DFT results

## Pt5Ag7 (P-3m1)
r2SCAN+D4 results
spectral bandwidth of optical hyperbolicity: 0.00 eV
C*: 8
CIE L*: 84
a* (+ red, − green): 0.00
CIELAB b*: 8
plasma energy (minimum over polarisation directions): 4.24 eV

## lithium nickel silicide Li₂Ni₁₂Si₇ (P-6)
DFT-r2SCAN results
spectral bandwidth of optical hyperbolicity: 0.00 eV
C*: 5
CIE L*: 80
a* (+ red, − green): 0.00
CIELAB b*: 5
plasma energy (minimum over polarisation directions): 2.37 eV

## HoSnBi (Cmcm)
r2SCAN+rVV10 results
spectral bandwidth of optical hyperbolicity: 0.00 eV
C*: 2
CIE L*: 78.1
a* (+ red, − green): 1
CIELAB b*: 2
plasma energy (minimum over polarisation directions): 3.08 eV

## In3Te (R-3m)
r2SCAN+rVV10 results
spectral bandwidth of optical hyperbolicity: 0.00 eV
C*: 1
CIE L*: 87
a* (+ red, − green): -1
CIELAB b*: 0.0
plasma energy (minimum over polarisation directions): 6.07 eV